Simulation summary

We ran r2SCAN on zirconium interstitial in hydrogenated SiCN glass, 39 at.% hydrogen (charge state +1, ground-state site in each structural model, averaged over models) (remark: this method missed its lab check; the glass is a bond-switching model) and found that its shortest interatomic distance from Zr is 1.96 Å.

We ran PBEsol on Zr on Ta's site at the 1/2⟨111⟩ screw dislocation in Ta [Im-3m] (Burgers vector 1/2⟨111⟩, line along ⟨111⟩, one defect per 8.5 Å of line) and found that its shortest interatomic distance to Zr at the core is 2.83 Å, its Loewdin partial charge of the zirconium atom at the dislocation core is -0.05 e, its separation between the most favourable binding site and the centre of the dislocation core is 1.4 Å and its excess Voronoi volume of its most stable site in the clean dislocation core is 2.5 %.

When Zr substituting for Si at the 90° Shockley partial in Si [Fd3̄m] (Burgers vector 1/6⟨112⟩, line along ⟨110⟩, glide plane (111), core structure: glide set, with the single-period reconstruction, one defect per 15.4 Å of line) is calculated with r2SCAN, the shortest interatomic distance from Zr in the bulk crystal (charge state 0) is 2.54 Å, the q_Löwdin(Zr), bulk, defect charge 0 is 0.62 e and the defect-induced volume change upon relaxation in the bulk, charge 0 is 6.6 Å³.